Simulation summary

Formula, Symmetry, System, Theory, ν_harm(¹⁵N) − ν_harm(¹⁴N) for isotopic substitution of the defect N [1/cm], Isotopic shift Δω in the harmonic approximation (¹³C relative to ¹²C at a site 1.43 Å from the N of the defect) [1/cm]
4H-SiC, P63mc, "S–N complex (S(C)–N(i)), 4H polytype, charge +1, C1 symmetry, local vibrational mode: the highest of 2 found about its light atoms, an asymmetric C-N-Si stretch", r²SCAN, -29.7, -11.6